Simulation summary

DFT-PBEsol run on rhombohedral TmCuZnS3 (space group R3m, rhombohedral), temperature: 300 finished: κ_lat,c (300 K, BTE, PBEsol) = 6.55 W m⁻¹ K⁻¹
DFT-r2SCAN run on CdGeSb2Te4I2 (space group P-3m1) finished: formation enthalpy = -0.28 eV/atom
r2SCAN+rVV10 run on rhombohedral Ca3SnTe4 (space group R-3m, rhombohedral) finished: atomic volume = 32.1 Å³ per atom
r2SCAN+rVV10 run on OsN3F2 (space group P-1) finished: bulk modulus K = 24 GPa
DFT-r2SCAN run on tetragonal NbV2O3 (space group P4/mmm, tetragonal) finished: atomic volume = 11.0 Å³ per atom
r2SCAN+rVV10 run on BiAuTe (space group C2/c), (110) surface finished: VBM depth below vacuum = 4.73 eV
DFT-r2SCAN run on cubic Co7NiSi16 (space group Fm-3m, cubic) finished: G = 82 GPa, Young's modulus = 217 GPa
DFT-r2SCAN run on tetragonal GeB2Te (space group I-42d, tetragonal) finished: atomic volume = 16.1 Å³ per atom
DFT-r2SCAN run on rhombohedral Pb7Mn2Si6O21 (space group R3c, rhombohedral), temperature: 300 finished: four-phonon contribution to the total scattering rate of heat-carrying phonons at 300 K (BTE, r2SCAN) = 13.0 %, phonon mean free path at 50% cumulative lattice thermal conductivity at 300 K (BTE, r2SCAN) = 22.9 nm
DFT-HSE06 run on monoclinic InGa3O6 (space group Cm, monoclinic) finished: calculated band gap = 3.35 eV [expt.: (In0.25Ga0.75)2O3 (alloy): band gap 4.55 eV (PLD film)]
DFT-r2SCAN run on monoclinic FeIrSb5Te (space group C2/m, monoclinic) finished: crystallographic density Dx = 8.34 g/cm^3, decomposition energy ΔEd (compound minus competing phases) = 40 meV atom⁻¹, cohesive energy (E_coh) = 3.54 eV/atom
DD-RSH-CAM with spin-orbit coupling run on tetragonal Hg2GeSe4 (space group I-4, tetragonal) finished: calculated band gap = 1.30 eV [expt.: band gap 1.17 eV (low-temperature tetragonal)]
DFT-r2SCAN run on KNa4(CN2)2(N3) (space group C2/m) finished: atomic volume = 13.4 Å³ per atom
r2SCAN+D4 run on orthorhombic WMoS4 (space group Pmma, orthorhombic) finished: bulk modulus K = 56 GPa
r2SCAN+U, at 300 K with vibrations run on tetragonal Pt2TiO6 (space group P42/mnm, tetragonal) finished: vibrationally corrected r²SCAN+U equilibrium volume at 300 K = 10.84 Å³ per atom
DFT-r2SCAN run on TlGaGeSiO6 (space group I41/a), (001) surface finished: surface energy σ = 0.86 J m⁻²